We ran rev-vdW-DF2 on the reaction Ir(EtCp)(chd)* → Ir(cyclo[CH2CHCHCHCHCH])(EtCp)* + H* on Ir(111) (chd: 1,3-cyclohexadiene) (remark: this method missed its lab check) and found that its activation barrier from the adsorbed reactant is 0.52 eV and its energy of the transition state relative to the gas-phase reactant is -0.77 eV.
We ran HSE06 on H_i at the a-SiO2/a-InGaZnO4 interface (model no. 2) (z = 3.5 Å into a-InGaZnO4 (z = 0 at interface 2), nearest bonded atoms 1 O at q = +1, 1 Ga and 1 In at q = -1) (remark: one site in one model; one charge is only metastable; a charge may be bound only by the small cell; its depth differs with its charge; this method missed its lab check) and found that its transition level above valence band of amorphous InGaZnO4 (+1/0) is 6.64 eV, its transition level below conduction band of amorphous InGaZnO4 (+1/0) is -4.01 eV, its transition level above valence band of amorphous SiO2 (+1/0) is 7.38 eV and its transition level below conduction band of amorphous SiO2 (+1/0) is 0.09 eV.
When the reaction Mo(PhEt)2 → C16H19Mo* + H* (by C-H scission; Mo(PhEt)2 = bis(ethylbenzene)molybdenum) at a full inhibitor layer of butanethiol (bound by BuSH → C4H9* + S* + ½ H2; 2.7 per nm²), less one molecule per cell, on bare W(110) surface (slab cell with a surface area of 1.48 nm²) is calculated with r²SCAN+rVV10, the Bader charge of the reacting W atom at the transition state is 0.26 e, the Bader charge of the reacting C atom at the transition state is -0.31 e and the Bader charge of the reacting H atom at the transition state is -0.09 e.
We ran r²SCAN on a sulfur-for-oxygen substitution (S_O) in InGaZnO4 (#10) (cation-ordered structure, O site coordinated by 1 Ga + 3 In, average distance 2.15 Å, total magnetic moment 1 μB for q = +5 and 0 μB for q = +4, metastable configuration for q = +4) (remark: it has rearranged away from the named sites; one charge is never the lowest (negative U); an unsure charge correction; one charge would lose its carrier to a band; such energies were too low in their lab check) and found that its vertical emission energy if radiative (electron capture at charge +5) is 1.08 eV and its vertical photoionization energy (hole release from charge +5) is 0.71 eV.
We ran optB88-vdW//rev-vdW-DF2 on the reaction C2* → 2 C* on Al/Ni-terminated NiAl(110) (remark: not checked against measurements) and found that its reaction energy (each species adsorbed separately) is 0.33 eV.
When the gas-phase reaction Rh(thd)(CO)2 → Rh(CO)2 + thd (thd: 2,2,6,6-tetramethyl-3,5-heptanedionato) is calculated with a collision-limit estimate on r²SCAN-D4//PBE0-D3(BJ) (remark: not checked against measurements), the log10 of an upper bound on the high-pressure rate constant in s⁻¹ (200 °C) is -23.9, the log10 of an upper bound on the high-pressure rate constant in s⁻¹ (300 °C) is -15.8 and the log10 of an upper bound on the high-pressure rate constant in s⁻¹ (400 °C) is -10.1.
When the reaction [C4H9S]* + Mo(NtBu)2(NMe2)2 → NMe2* + [C4H9S]Mo(NtBu)2(NMe2) (Mo(NtBu)2(NMe2)2 = bis(tert-butylimido)bis(dimethylamido)molybdenum) at a full inhibitor layer of butanethiol (bound by BuSH → C4H9S* + ½ H2; 5.6 per nm²), less one molecule per cell, on bare TiN(100) (1.78 nm² cell, gas at 10 Pa) is calculated with transition-state theory on r²SCAN+rVV10 (remark: not checked against measurements; from a constrained structure, not a true saddle; its electronic state is in doubt; the reference layer relaxed to a lower form; with estimated vibrations), the log10 of the prefactor of the reaction from the adsorbed state in s⁻¹ (250 °C) is 8.6 and the log10 of the rate constant of the reaction from the adsorbed state in s⁻¹ (250 °C) is -46.0.
We ran rev-vdW-DF2 on Si(ads) on CoSi2(111) with Si termination (lateral cell area: 1.12 nm²) (remark: at best metastable in rev-vdW-DF2; lies above a mixture of thinner and denser layers in rev-vdW-DF2) and found that its work function (17.0 per nm²) is 5.08 eV, its mean Bader charge per adsorbate (17.0 per nm²) is 0.04 e, its work function (18.8 per nm²) is 4.93 eV and its mean Bader charge per adsorbate (18.8 per nm²) is 0.06 e.
When perovskite CaTiO3 with 6 Hf for Ti in 8 formula units (one quasi-random cell, stress-free, space group P1, pseudocubic axes a ≤ b ≤ c) is calculated with r²SCAN+rVV10 (remark: not checked against measurements; the cell is polar, so this may be a frozen ferroelectric's response; includes local shifts around the defects), the ionic polarization from formal charges is 5.4 μC/cm².
When an ordered monolayer of the carboxylic acid C5H10O2 (R-COOH → RCOO* + ½ H2, R = butyl) on pristine Mo(110) is calculated with r²SCAN+rVV10 on rev-vdW-DF2 geometries (remark: not checked against measurements; a small difference, which magnifies errors; at one density or more, a carboxylate has bent over, and binds through its carbon too), the reaction energy per added molecule (on going from 3.58 to 4.09 per nm², negative if favourable) is -2.1 eV and the reaction energy per added molecule (on going from 4.09 to 4.77 per nm², negative if favourable) is -2.7 eV.
We ran HSE06-D3(BJ)//r²SCAN+rVV10 on the etch step (*Ge)2(*GeH)SiH + H2O(g) → (*Ge)2SiH(OH) + *GeH2 (H2O breaking the Si-Ge dimer bond) on Si0.5Ge0.5(100) (2×1) reconstruction with one H on each atom of the dimers (starting geometry around one Si atom: Si-H bond of 1.49 Å, Si-Ge bonds of 2.38, 2.39 and 2.44 Å, in a cell of 1.22 nm²) (remark: r2SCAN+rVV10 missed its lab check on barriers; one random arrangement of the alloy) and found that its activation barrier (from the adsorbed state) is 1.17 eV, its transition-state energy (relative to the separated reactants) is 1.01 eV, its reverse barrier is 1.60 eV and its overall barrier (largest rise from any state to a later one) is 1.17 eV.
We ran r²SCAN on ZnO:Ga (P6_3mc, N_Ga = 8.8×10²⁰ cm⁻³, substitutional on 2.08% of the Zn sublattice) (periodic charge-neutral doping, pristine r2SCAN lattice constants, SOC not included) (remark: not checked against measurements) and found that its number of free electrons per dopant is 1.
When the lithium-lithium pair (Li_i–Li_Ga) in GaN (charge -1, Cs symmetry, local vibrational mode: the 8th highest of 9 found about its light atoms, in a phonon gap) is calculated with r²SCAN (remark: its lab check passed, but had no case like this; further local modes may be missing), the harmonic wavenumber is 365 cm-1 and the harmonic wavenumber (⁶Li in place of ⁷Li at both of the defect's Li) is 386 cm-1.
We ran HSE06-D3//r²SCAN+rVV10 on Si(100)-(2×1) with one H on each dimer atom and adsorbed SiH2 (associative (non-dissociative) adsorption at 0.85 nm⁻²) (remark: not checked against measurements; at best metastable, as a reacted form is lower in r2SCAN+rVV10) and found that its adsorption energy (negative if bound) is -1.28 eV.
When the reaction SiHCl3* → SiHCl2* + Cl* on Ni/Si-terminated NiSi(111) is calculated with rev-vdW-DF2 (remark: a lower path, on which other bonds change too, may exist), the Cl-Si distance in the transition state (breaking bond) is 2.31 Å, the magnitude of the transition state's imaginary frequency (rigid slab) is 204 cm-1, the net Bader charge on the adsorbate in the transition state is -0.25 e and the zero-point correction to the forward barrier is -0.06 eV.
We ran r²SCAN on interstitial H in amorphous Ga-Zn oxide (Ga:Zn = 5:1) (charge -1, as a hydroxyl whose O is bonded to Ga at 1.86 Å, Zn at 2.15 Å, with the next O 2.19 Å from H) (remark: a learned potential made the glass; this method's wavenumbers just missed their lab check) and found that its harmonic O-H stretch wavenumber is 3627 cm-1, its O-H bond length is 0.972 Å and its Bader charge of H is 0.59 e.